Simulation summary

According to DFT (PBEsol), SrAl2PtO6 (No. 148) has an imaginary refractive index (193 nm) of 0.975.
According to DFT (PBEsol), Ca2MgO2I2 (No. 12) has an imaginary refractive index (193 nm) of 1.879.
According to DFT (PBEsol), AuAlS2 (No. 160) has an imaginary refractive index (193 nm) of 2.159.
According to OFR2, ScB3N4 (No. 38) (Ima2 configuration) (remark: doubtful: a label or description may not fit the structure that was computed) has an imaginary refractive index (193 nm) of 1.149.
At the AM05 level, Rb2TlCl5 (No. 107) shows an imaginary refractive index (193 nm) of 0.211 and an isotropically averaged refractive index n(λ → ∞) of 1.646.
According to DFT (PBEsol), Ca2ScMoO6 (No. 12) (remark: doubtful) has an imaginary refractive index (193 nm) of 0.989.
At the DFT (r2SCAN) level, MgVO3 (No. 63) ((010)-plane biaxial strain: -3%) (remark: doubtful: two programs disagree under PBEsol) shows an imaginary refractive index (193 nm) of 1.017.
According to DFT (PBEsol), Ge2ZrSnO6 (No. 123) has an imaginary refractive index (193 nm) of 1.741.
At the DFT (PBEsol) level, IrBO3 (No. 167) (remark: doubtful: two programs disagree under PBEsol) shows an imaginary refractive index (193 nm) of 1.290.
At the DFT (PBEsol) level, LiSeAsS (No. 8) shows an imaginary refractive index (193 nm) of 1.782.
According to DFT (r2SCAN), Ta3SnO8 (No. 3) (remark: doubtful: two programs disagree under PBEsol) has an imaginary refractive index (193 nm) of 1.664.
At the rVV10 level, TiSHI (No. 160) shows an imaginary refractive index (193 nm) of 1.003.
According to DFT (PBEsol), CaMoO4 (No. 125) (remark: doubtful: two programs disagree under PBEsol) has an imaginary refractive index (193 nm) of 0.885.
At the DFT (PBEsol) level, ordered RbTe0.75Se0.25 (No. 6) shows an imaginary refractive index (193 nm) of 1.509.
According to rev-vdW-DF2, LuGaCl6 (No. 5) has an imaginary refractive index (193 nm) of 1.178.
According to DFT (r2SCAN), CsTaAs2O8 (C2/m) (remark: doubtful: two programs disagree under PBEsol) has an imaginary refractive index (193 nm) of 0.796.
At the DFT (r2SCAN) level, SrB2PtO6 (No. 148) (remark: doubtful: two programs disagree under PBEsol) shows an imaginary refractive index (193 nm) of 0.441.
At the HLE16 level, CsSrBi (P4/nmm) shows an imaginary refractive index (193 nm) of 1.016 and an isotropically averaged refractive index n(λ → ∞) of 2.365.
At the PBEsol+D3 level, Ga2SiSe (No. 122) shows an imaginary refractive index (193 nm) of 2.448.
At the DFT (PBEsol) level, LiNbCoAl (F-43m) shows an imaginary refractive index (193 nm) of 2.522 and a birefringence (ne − no) of 0.000.
At the DFT (PBEsol) level, KCuC2 (P4/mmm) shows an imaginary refractive index (193 nm) of 0.427.
At the DFT (LDA) level, MoCl3 (No. 221) (under an applied pressure of 1.5 GPa) (remark: doubtful) shows an imaginary refractive index (193 nm) of 1.192.
According to DFT (PBEsol), cubic KNbO3 (remark: doubtful: two programs disagree under PBEsol) has an imaginary refractive index (193 nm) of 0.535.
According to DFT (PBEsol), Be4CdTe5 (No. 119) has an imaginary refractive index (193 nm) of 2.653.
According to HSE06+BSE, Kr (No. 225) (under an applied pressure of 6 GPa) has an imaginary refractive index (193 nm) of 0.000.
At the rev-vdW-DF2 level, Sc2Se3 (No. 62) shows an imaginary refractive index (193 nm) of 1.766.
At the hybrid DFT (HSE06) level, ordered Ga0.5Al0.5P0.625As0.375 (No. 25) (under an applied pressure of 8 GPa) (remark: doubtful) shows an imaginary refractive index (193 nm) of 3.043.
According to DFT (PBEsol), Mg2SiSe4 (P-3m1) has an imaginary refractive index (193 nm) of 2.201.
At the DFT (PBEsol) level, ordered InMo0.5W0.5N3 (No. 146) shows an imaginary refractive index (193 nm) of 1.668 and an isotropically averaged refractive index n(λ → ∞) of 3.508.
At the DFT (PBEsol) level, AuBSe2 (No. 122) shows an imaginary refractive index (193 nm) of 1.903.
According to DFT (PBEsol), CuBSSe (No. 9) has an imaginary refractive index (193 nm) of 1.831.
At the hybrid DFT (HSE06) level, Ba3GeTe4 (No. 123) (remark: doubtful: two programs disagree under PBEsol) shows an imaginary refractive index (193 nm) of 1.740.